DFT results

compound	symmetry	theory	result
Cs₂NaAgF₆	Fm-3m	DFT (r2SCAN)	E_form -2.37 eV atom⁻¹
Gd₆FeSb₂	P-62m	DFT (PBE)	E_form -0.58 eV atom⁻¹
TbAu2Al2	P4/nmm	DFT (r2SCAN)	E_form -0.79 eV atom⁻¹
Pb₂SnF₆	C2/m	DFT (PBE)	ρ_calc 6.29 g/cm^3; energy above the lowest-energy combination of other phases 15 meV per atom; atomisation energy per atom 4.10 eV atom⁻¹